First-principles data

Task: estimate the HSE06 on r2SCAN geometries result for a Zn atom (bonded to 4 O; to 6 O without the defect; 2.03 Å from the defect) at an O vacancy (charge 0; the missing O was bonded to 2 In and 2 Zn; nearest metals In at 1.4 Å, Zn at 2.0 Å, Zn at 2.0 Å, Zn at 3.3 Å and Ga at 3.3 Å) in amorphous InGaZnO₄ generated with a cooling rate of 270 K/ps (remark: such values missed their lab check; a learned potential made the glass; the structure isn't a minimum in HSE06; includes a lasting rearrangement of the glass).
Answer: ⁶⁷Zn quadrupolar coupling constant C_Q -9.0 MHz